At the PBEsol ΔSCF on r2SCAN+rVV10 geometries level, a surface Hf atom (bonded to 4 O and 2 F, and to N of the adsorbate; 0.9 Å below the adsorbate-free surface's top heavy atom) beside reacted trisilylamine (split into H6NSi2 (on Hf) and SiH3 (on O)) on (001) facet of monoclinic-phase HfO2, fluorinated to 7.6 bridging F per nm² (adsorbate coverage of 0.95 per nm²) (remark: its lab check passed, but had no case like this; one of several forms of this termination; the surface is metastable, as it has a lower form; other products may be lower; less sure for a transition metal in a compound) shows a Hf 4f7/2 BE shift from the substrate signal of 0.24 eV.